CAM-B3LYP predicts that CaO₃Sn (R3̄, no. 148) (-2% uniaxial strain along [11-20]) has a calculated E_g^dir of 8.267 eV, an E_strained − E_unstrained of 3.050 meV per atom and a σ (uniaxial, tension positive) of -3.580 GPa.